{"formula": "Mg5SSeTe3", "sg": "R3m", "case": "-0.8% uniaxial strain along [0001]", "xc": "RS-DDH+SOC", "computed band-gap energy [eV]": 2.7}